First-principles data

Calculations on Na migration by the vacancy mechanism in NbB2 (P6/mmm) (on Nb's site, paired with a vacancy of Nb) with PBEsol on r2SCAN geometries (remark: not checked against measurements) yield a solute–vacancy binding enthalpy at 0 K (positive when the pair is bound) of 0.02 eV.
Calculations on Pd migration by the vacancy mechanism in WSi2 (I4/mmm) (on W's site, paired with a vacancy of W) with PBEsol on r2SCAN geometries (remark: not checked against measurements; may not be converged with the cell's size) yield a solute–vacancy binding enthalpy at 0 K (positive when the pair is bound) of 0.33 eV.
With PBEsol on r2SCAN geometries, we obtain for Ti migration by the vacancy mechanism in RuSi (Pm-3m) (on Si's site, paired with a vacancy of Si) (remark: not checked against measurements) a solute–vacancy binding enthalpy at 0 K (positive when the pair is bound) of 0.10 eV.
Calculations on Ca diffusing by the vacancy mechanism in TaC (tantalum carbide) (No. 225) (Ta-site substitutional–vacancy pair, vacancy also on the Ta site) with PBEsol on r2SCAN geometries (remark: not checked against measurements) yield a solute–vacancy binding enthalpy at 0 K (positive when the pair is bound) of -0.11 eV.
With RPBE on r2SCAN geometries, we obtain for Hf diffusing by the vacancy mechanism in RhSi (rhodium silicide) (No. 62) (replacing rhodium, paired with a rhodium vacancy, b the shortest and c the longest axis) (remark: not checked against measurements; may not be converged with the cell's size) a solute–vacancy binding enthalpy at 0 K (positive when the pair is bound) of 0.36 eV.
With RPBE on r2SCAN geometries, we obtain for Ni diffusing by the vacancy mechanism in AlIr (No. 221) (Ir-site substitutional–vacancy pair, vacancy also on the Ir site) (remark: not checked against measurements; may not be converged with the cell's size) a solute–vacancy binding enthalpy at 0 K (positive when the pair is bound) of -0.13 eV.
With optB86b-vdW on r2SCAN geometries, we obtain for Sn migration by the vacancy mechanism in WC (P-6m2) (on W's site, paired with a vacancy of W) (remark: not checked against measurements) a solute–vacancy binding enthalpy at 0 K (positive when the pair is bound) of 0.85 eV.
With RPBE on r2SCAN geometries, we obtain for Ga diffusing by the vacancy mechanism in TaB$_{2}$ (tantalum diboride) (No. 191) (Ta-site substitutional–vacancy pair, vacancy also on the Ta site) (remark: not checked against measurements) a solute–vacancy binding enthalpy at 0 K (positive when the pair is bound) of 0.21 eV.
Calculations on Ti diffusing by the vacancy mechanism in ZrSi$_{2}$ (zirconium disilicide) (No. 63) (Zr-site substitution with a V_Zr partner, c < a < b setting) with RPBE on r2SCAN geometries (remark: not checked against measurements) yield a solute–vacancy binding enthalpy at 0 K (positive when the pair is bound) of 0.13 eV.
Calculations on Ni migration by the vacancy mechanism in TaN (P-62m) (on Ta's site, paired with a vacancy of Ta) with RPBE on r2SCAN geometries (remark: not checked against measurements; may not be converged with the cell's size) yield a solute–vacancy binding enthalpy at 0 K (positive when the pair is bound) of -0.18 eV.
Calculations on Co diffusing by the vacancy mechanism in Pd$_{2}$Si (palladium silicide) (No. 189) (Pd-site substitutional–vacancy pair, vacancy also on the Pd site) with optB86b-vdW on r2SCAN geometries (remark: not checked against measurements) yield a solute–vacancy binding enthalpy at 0 K (positive when the pair is bound) of 0.16 eV.
Calculations on Mg diffusing by the vacancy mechanism in Nb$_{2}$N (diniobium nitride) (No. 162) (Nb-site substitutional–vacancy pair, vacancy also on the Nb site) with PBEsol on r2SCAN geometries (remark: not checked against measurements) yield a solute–vacancy binding enthalpy at 0 K (positive when the pair is bound) of 0.10 eV.
Calculations on Pd diffusing by the vacancy mechanism in TaSi$_{2}$ (tantalum disilicide) (No. 180) (Si-site substitutional–vacancy pair, vacancy also on the Si site) with r²SCAN (remark: not checked against measurements) yield a solute–vacancy binding enthalpy at 0 K (positive when the pair is bound) of 0.00 eV.
Calculations on Ni diffusing by the vacancy mechanism in VN (vanadium nitride) (No. 187) (V-site substitutional–vacancy pair, vacancy also on the V site) with optB86b-vdW on r2SCAN geometries (remark: not checked against measurements) yield a solute–vacancy binding enthalpy at 0 K (positive when the pair is bound) of 0.31 eV.
With PBEsol on r2SCAN geometries, we obtain for V migration by the vacancy mechanism in NiAl (Pm-3m) (on Ni's site, paired with a vacancy of Ni) (remark: not checked against measurements) a solute–vacancy binding enthalpy at 0 K (positive when the pair is bound) of 0.12 eV.
With RPBE on r2SCAN geometries, we obtain for Fe diffusing by the vacancy mechanism in HfN (hafnium nitride) (No. 225) (Hf-site substitutional–vacancy pair, vacancy also on the Hf site) (remark: not checked against measurements) a solute–vacancy binding enthalpy at 0 K (positive when the pair is bound) of -0.01 eV.
With PBEsol on r2SCAN geometries, we obtain for Al diffusing by the vacancy mechanism in HfB$_{2}$ (hafnium diboride) (No. 191) (Hf-site substitutional–vacancy pair, vacancy also on the Hf site) (remark: not checked against measurements; may not be converged with the cell's size) a solute–vacancy binding enthalpy at 0 K (positive when the pair is bound) of -0.02 eV.
With PBEsol on r2SCAN geometries, we obtain for La diffusing by the vacancy mechanism in RuTi (No. 221) (starting from La_Ru + V_Ru, lowest-energy pair with La moved to the Ti site) (remark: not checked against measurements; a structure wasn't relaxed in its final electronic state; may not be converged with the cell's size; the host rearranges differently round the pair and the lone vacancy) a solute–vacancy binding enthalpy at 0 K (positive when the pair is bound) of 1.26 eV.
With optB86b-vdW on r2SCAN geometries, we obtain for Bi diffusing by the vacancy mechanism in MoSi$_{2}$ (molybdenum disilicide) (No. 139) (Si-site substitutional–vacancy pair, vacancy also on the Si site) (remark: not checked against measurements; may not be converged with the cell's size) a solute–vacancy binding enthalpy at 0 K (positive when the pair is bound) of 1.11 eV.
With optB86b-vdW on r2SCAN geometries, we obtain for Co diffusing by the vacancy mechanism in Al$_{3}$Ru$_{2}$ (No. 139) (Ru-site substitutional–vacancy pair, vacancy also on the Ru site) (remark: not checked against measurements) a solute–vacancy binding enthalpy at 0 K (positive when the pair is bound) of 0.11 eV.
Calculations on Zn diffusing by the vacancy mechanism in Ti$_{3}$SiC$_{2}$ (titanium silicon carbide) (No. 194) (Si-site substitutional–vacancy pair, vacancy also on the Si site) with PBEsol on r2SCAN geometries (remark: not checked against measurements) yield a solute–vacancy binding enthalpy at 0 K (positive when the pair is bound) of -0.01 eV.
With RPBE on r2SCAN geometries, we obtain for Ru diffusing by the vacancy mechanism in TiSi$_{2}$ (titanium disilicide) (No. 63) (replacing titanium, paired with a titanium vacancy, with a < c < b) (remark: not checked against measurements) a solute–vacancy binding enthalpy at 0 K (positive when the pair is bound) of 0.10 eV.
Calculations on Be diffusing by the vacancy mechanism in NbC (niobium carbide) (No. 225) (C-site substitutional–vacancy pair, vacancy also on the C site) with RPBE on r2SCAN geometries (remark: not checked against measurements; the ideal crystal is unstable in this method) yield a solute–vacancy binding enthalpy at 0 K (positive when the pair is bound) of -0.13 eV.
Calculations on Os diffusing by the vacancy mechanism in MoP (molybdenum phosphide) (No. 187) (Mo-site substitutional–vacancy pair, vacancy also on the Mo site) with RPBE on r2SCAN geometries (remark: not checked against measurements; a structure wasn't relaxed in its final electronic state) yield a solute–vacancy binding enthalpy at 0 K (positive when the pair is bound) of 0.22 eV.
Calculations on Y diffusing by the vacancy mechanism in AlNTi$_{2}$ (No. 194) (Al-site substitutional–vacancy pair, vacancy also on the Al site) with r²SCAN (remark: not checked against measurements) yield a solute–vacancy binding enthalpy at 0 K (positive when the pair is bound) of 0.49 eV.
With RPBE on r2SCAN geometries, we obtain for Fe migration by the vacancy mechanism in V2N (P-31m) (on V's site, paired with a vacancy of V) (remark: not checked against measurements) a solute–vacancy binding enthalpy at 0 K (positive when the pair is bound) of 0.32 eV.
With RPBE on r2SCAN geometries, we obtain for La diffusing by the vacancy mechanism in CuAl$_{2}$ (copper dialuminide) (No. 140) (Al-site substitutional–vacancy pair, vacancy also on the Al site) (remark: not checked against measurements) a solute–vacancy binding enthalpy at 0 K (positive when the pair is bound) of 1.54 eV.
Calculations on Ca migration by the vacancy mechanism in NiSi2 (Fm-3m) (on Si's site, paired with a vacancy of Si) with PBEsol on r2SCAN geometries (remark: not checked against measurements) yield a solute–vacancy binding enthalpy at 0 K (positive when the pair is bound) of 1.19 eV.
Calculations on La diffusing by the vacancy mechanism in AlSc (No. 221) (starting from La_Al + V_Al, lowest-energy pair with La moved to the Sc site) with r²SCAN (remark: not checked against measurements; may not be converged with the cell's size; the host rearranges differently round the pair and the lone vacancy) yield a solute–vacancy binding enthalpy at 0 K (positive when the pair is bound) of 1.21 eV.
Calculations on Zn diffusing by the vacancy mechanism in AlCTi$_{2}$ (No. 194) (Al-site substitutional–vacancy pair, vacancy also on the Al site) with PBEsol on r2SCAN geometries (remark: not checked against measurements) yield a solute–vacancy binding enthalpy at 0 K (positive when the pair is bound) of 0.08 eV.
With optB86b-vdW on r2SCAN geometries, we obtain for Ti diffusing by the vacancy mechanism in PtAl$_{2}$ (platinum dialuminide) (No. 225) (Al-site substitutional–vacancy pair, vacancy also on the Al site) (remark: not checked against measurements) a solute–vacancy binding enthalpy at 0 K (positive when the pair is bound) of 0.10 eV.